Simulation summary

- TiGeAs (I4mm, tetragonal): RPA@r2SCAN formation energy -0.44 eV per atom